Computed values

RuO2(101) [P42/mnm] on Te4O9(0001) [R-3]
functional: r2SCAN+rVV10
shortest interfacial contact distance: 2.48 Å
dipole-induced potential shift at the interface: 0.641 eV

ZrTe2(0001) [P-3m1] on SnS2(0001) [P-3m1]
functional: r2SCAN+rVV10
shortest interfacial contact distance: 3.58 Å
dipole-induced potential shift at the interface: -0.179 eV

Pnma CoB(110) on Pnma NiSi(111)
functional: r2SCAN+rVV10
shortest interfacial contact distance: 2.00 Å

P63/mmc Hf2S(0001) on Pnma SrCaSn(001)
functional: r2SCAN+rVV10
shortest interfacial contact distance: 2.54 Å
dipole-induced potential shift at the interface: 3.30 eV

P63/mmc La(0001) on Pmc21 AlGaN2(110) [wurtzite (10-10)], fit 2
functional: r2SCAN+rVV10
shortest interfacial contact distance: 2.46 Å
dipole-induced potential shift at the interface: -0.581 eV

SiO2(10-11) [P3221] on ZnSnAs2(110) [I-42d], coincidence cell 2
functional: r2SCAN+rVV10
shortest interfacial contact distance: 1.86 Å

Fm-3m NiO(100) on Fd-3m Si(100)
functional: r2SCAN+rVV10
shortest interfacial contact distance: 1.73 Å
dipole-induced potential shift at the interface: -1.11 eV

Zr(0001) [P63/mmc] on AlSb(111)B [F-43m], coincidence cell 2
functional: r2SCAN+rVV10
shortest interfacial contact distance: 2.84 Å
dipole-induced potential shift at the interface: -0.873 eV